Computed values

Formula; Symmetry; Case; Theory; Surface energy [J/m2]
Ta3GaC; Cmcm; (010) surface; r²SCAN; 2.56
Tl2SiF6 (thallium hexafluorosilicate); Fm-3m; (5 5 1) surface plane; r2SCAN+rVV10; 0.24
Na2CoF4; Pbam; (111) surface; r²SCAN; 0.53
Ca6La6ScGa6Al6Hf6SbO48(0 1 0) surface; P1; -; r²SCAN; 1.33
monoclinic barium bismuthate(0 0 1) surface; C2/m; -; r²SCAN; 0.51
LuHf3Be4Ge4; P-6m2; (20-21) surface; PBEsol; 1.85
TiW7; P4/mmm; (201) surface; r²SCAN; 3.70
Rh2InP(1 1 1) surface; Pmmn; -; r²SCAN; 1.30
InAl5Sb6(0 1 0) surface; Cm; -; r2SCAN+rVV10; 0.68
Sr3LaCu2Al2O10(0 0 1) surface; P21; -; r²SCAN; 1.20
monoclinic strontium metaniobate(1 0 1) surface; -; -; r²SCAN; 1.00
MnO2 (manganese dioxide); Pbcn; (2 2 1) surface plane; r²SCAN; 1.42
K2Na2Sn2Sb2IBr; R3m; (0001) surface; r2SCAN+rVV10; 0.42
TeO2; Pbcn; (210) surface; r²SCAN; 0.20
ordered Mg0.2Zn0.8Te(3 1 2) surface; I-4; -; r²SCAN; 0.33
KSr3Ta4O12(1 0 0) surface; Im-3; -; r²SCAN; 1.30